Computed values

Q: What does r2SCAN+rVV10 give for the reaction Ru(dmbd)(CO)3 → Ru(dmbd)(CO)2* + CO* (Ru(dmbd)(CO)3 = tricarbonyl(2,3-dimethylbutadiene)ruthenium) on TiN(100) (clean surface) (in-plane cell area 1.16 nm²)?
A: The Bader charge on the reacting Ti atom in the transition state is 1.85 e, the Bader charge on the reacting N atom in the transition state is -1.71 e, the Bader charge on the reacting Ru atom in the transition state is 0.73 e and the Bader charge on the reacting C atom in the transition state is 0.62 e.

Q: What does r2SCAN+rVV10 give for the ligand transfer O* + Hhfac → O-H* + hfac*, which hands hfac to a top Ti atom (originally bonded to 5 O) on clean anatase TiO₂(101) (1.55 nm² slab cell)?
A: The Bader charge on the reacting Ti atom in the transition state is 2.34 e and the Bader charge on the reacting H atom in the transition state is 0.67 e.

Task: estimate the r2SCAN+rVV10 result for the reaction Ru(cymene)(chd) → C16H21Ru* + H* (by C-H scission; Ru(cymene)(chd) = (1,3-cyclohexadiene)(p-cymene)ruthenium) on bare TiSi₂ (C54) (001) (in-plane cell area 1.57 nm²) (remark: the slab has a lower form).
Answer: Bader charge on the reacting Ti atom in the transition state 1.40 e, Bader charge on the reacting C atom in the transition state -0.38 e and Bader charge on the reacting H atom in the transition state -0.35 e